{"formula": "monoclinic ZrO2", "sg": "P21/c", "case": "Nb on Zr's site next to interstitial F, charge -1, spin 1/2, about C1 symmetry, nucleus: Zr with 7 O at 2.04 to 2.30 Å, 3.8 Å from the atom with the most spin", "xc": "PBEsol on HSE06 geometries", "spin-up minus spin-down electron count in the atom's Voronoi cell [electrons]": 0.014}
{"formula": "C vacancy with added 2 H near the interface of nitrided SiO2 on the polar faces of 4H-SiC", "case": "3.8 Å into the 4H-SiC from interface 1, the Si face, (0001), of 4H-SiC against nitrided SiO2", "xc": "TASK", "remark": "one site in one model; a metastable level in HSE06; the same calculation in HSE06 missed its lab check", "0/-1 trap level above the valence band edge of 4H-SiC [eV]": 2.85, "-1/-2 trap level above the valence band edge of 4H-SiC [eV]": 2.61}
{"formula": "diniobium nitride", "sg": "P-31m", "case": "Mg hopping between interstitial positions", "xc": "r²SCAN", "Bader charge on Mg at the saddle point [e]": 1.28, "local magnetic moment on Mg in the transition state [μB]": 0, "defect relaxation volume in the saddle-point configuration [Å3]": 15.8, "nearest magnesium-niobium distance at the transition state [Å]": 2.26, "nearest magnesium-nitrogen distance at the transition state [Å]": 2.68}
{"formula": "Si(100)-(2×1), with one OH and one H on each dimer, and every OH on the same side of the row", "case": "F atom (bonded to Si of the surface; one of 3 alike) of reacted ClF3 (split into Cl (on Si) and 3 × F (on Si)), coverage 0.85 per nm²", "xc": "r2SCAN ΔSCF on r2SCAN+rVV10 geometries", "remark": "not checked against measurements; the surface is metastable, as it has a lower form; other products may be lower", "F 1s BE shift from the 3-atom average of F bonded to Cl in gas-phase ClF3 [eV]": -3.51, "initial-state effect on the fluorine 1s binding-energy shift with respect to F bound to Cl in gas-phase ClF3, an average over 3 such atoms [eV]": -1.81, "final-state (screening) contribution to the F 1s binding-energy shift relative to F bonded to Cl in gaseous ClF3, averaged over 3 such atoms [eV]": -1.70}
{"formula": "wurtzite aluminum nitride", "case": "Ge–Zr complex (Ge_Al–Zr_Al), charge 0, atom: N with 3 Al at 1.80 to 2.00 Å and 1 Zr at 2.01 Å, 2.0 Å from the defect", "xc": "r²SCAN", "ground-state q_Bader(N) [e]": -2.16, "N Bader charge variation ΔQ with respect to the perfect lattice [e]": 0.25}
{"formula": "ordered Hf0.5Zr0.5O2", "sg": "Pc", "case": "La–Ti complex (La_Hf–Ti_Hf), polar orthorhombic phase, Hf and Zr in alternate (001) planes, charge -1", "xc": "r²SCAN", "remark": "such values missed their lab check, which had only other elements", "Zr 3d binding energy shift relative to defect-free bulk in the initial-state approximation (single atom 3.4 Å from the defect centre) [eV]": -0.47}
{"formula": "amorphous indium gallium zinc oxide with an atomic ratio of In:Ga:Zn = 1:4:1", "case": "H atom (neighbours Zn at 1.64 Å (which has 3 O), Ga at 1.83 Å (5 O); nearest O at 2.48 and 2.50 Å) at interstitial H (charge -1; as H on metal; nearest metals Zn at 1.6 Å, Ga at 1.8 Å, Ga at 2.4 Å, Ga at 2.8 Å and Ga at 2.9 Å)", "xc": "HSE06 on r2SCAN geometries", "remark": "such values missed their lab check, which had only other elements; a learned potential made the glass; usually not the lowest form at this charge; includes a lasting rearrangement of the glass", "C_Q(²H) [MHz]": 0.049, "EFG asymmetry parameter η": 0.68}
{"formula": "clean TiN(100) surface", "case": "surface Ti atom (bonded to 5 N, and to Cl of the adsorbate; 0.1 Å above the adsorbate-free surface's top heavy atom) beside the adsorbed product of the step ZrCl4 → ZrCl3* + Cl*, coverage 0.86 per nm²", "xc": "RPBE ΔSCF on r2SCAN+rVV10 geometries", "remark": "its lab check passed, but had no case like this; its calibration, in a metal, may not carry over; the product may have lower forms", "Ti 2p3/2 core-level binding energy (CLBE, Fermi-level reference, aligned to one measured peak) [eV]": 455.22}
{"formula": "amorphous indium zinc oxide with an atomic In:Zn ratio of 1:1", "case": "13 O atoms (those within 4 Å of the defect) at an O vacancy holding one H (charge +1; as H on metal; the missing O was bonded to 1 In and 3 Zn; nearest metals In at 1.8 Å, Zn at 2.1 Å, Zn at 2.3 Å, Zn at 3.1 Å and Zn at 3.3 Å)", "xc": "r²SCAN", "remark": "not checked against measurements; a learned potential made the glass; includes a lasting rearrangement of the glass; without the cell's charged background, about 0.2 eV higher per unit of positive charge", "mean initial-state chemical shift in O 1s binding energy with respect to the same sites in the defect-free host [eV]": 0.11}
{"formula": "ordered Mg0.125Zn0.875Se", "sg": "F-43m", "case": "P interstitial (P_i), an ordered alloy", "xc": "r2SCAN with HSE06 band edges", "remark": "a lower state may be missing; the host's gap may be too narrow", "(+/0) defect level above the top of the valence band [eV]": 1.26, "(+/0) defect level below the bottom of the conduction band [eV]": 1.24, "(0/−) defect level above the top of the valence band [eV]": 1.68, "(0/−) defect level below the bottom of the conduction band [eV]": 0.81}
{"formula": "AlCl3 adsorbed on the Al-terminated (100) face of RuAl after preadsorption of 11.2 CO species per nm²", "case": "1.07 nm² cell", "xc": "optB88-vdW//rev-vdW-DF2", "remark": "the same calculation in rev-vdW-DF2 missed its lab check on clean surfaces; it may split as it lands; it binds differently on the clean surface", "adsorption energy difference from the bare surface (positive if weaker) [eV]": 2.13}
{"formula": "hydroxylated α-cristobalite SiO2(101) (4.9 OH/nm², single silanols)", "case": "etch step (*O)3SiF + HF(g) + H2O(g) → (*O)2SiF2 + *OH + H2O(g) (HF breaking the Si-O back bond, with H2O as the proton's relay; biaxially strained by +2%), 1.70 nm² cell", "xc": "r2SCAN+rVV10", "Si-F distance at the transition state (a bond that the reaction forms) [Å]": 1.78, "O···H distance in the TS, shorter of the two bonds that form [Å]": 1.03, "transition-state O-H distance, longer of the two bonds made [Å]": 1.63, "scissile F–H bond length in the transition structure [Å]": 1.49, "scissile O–H bond length in the transition structure [Å]": 1.02, "scissile Si–O bond length in the transition structure [Å]": 1.72}
{"formula": "4H-silicon carbide", "sg": "P63mc", "case": "As–Cl complex (As_Si–Cl_C), on the hexagonal site of C and the hexagonal site of Si, net spin 0 μB at charge +2 and 1 μB at charge +1, in a metastable form at charge +2", "xc": "DD-r2SCAN", "remark": "depends on the cell's size; from an extrapolated curve; such barriers missed their lab check, and real ones can be far lower", "classical h⁺ capture barrier (CCD curve crossing, q_initial = +1) [eV]": 1.31}
{"formula": "bare h-La2O3(0001)", "case": "surface O atom (bonded to O and 4 La; 2.2 Å below the adsorbate-free surface's top heavy atom) beside reacted F2 (split into 2 × F (on La)), coverage 0.83 per nm²", "xc": "PBEsol ΔSCF on r2SCAN+rVV10 geometries", "remark": "its lab check passed, but had no case like this; the substrate's O line converged slowly; other products may be lower; a little less sure, as it converged slowly", "O 1s binding energy shift relative to the substrate peak [eV]": 2.94}
{"formula": "HCHO on Ru(0001) with 1.9 preadsorbed MeCp ligands per nm²", "case": "1.59 nm² cell", "xc": "rev-vdW-DF2", "remark": "this method missed its lab check on clean surfaces; the clean surface's cell may differ in width", "adsorption energy difference from the bare surface (positive if weaker) [eV]": -0.04}
{"formula": "the gas-phase ligand exchange ScHCl2 + BH3 → ScH2Cl + BH2Cl", "xc": "PW6B95-D3(BJ)//ωB97X-D3(BJ)", "remark": "not checked against measurements", "heat of reaction ΔH at 298 K [kJ/mol]": 127.6}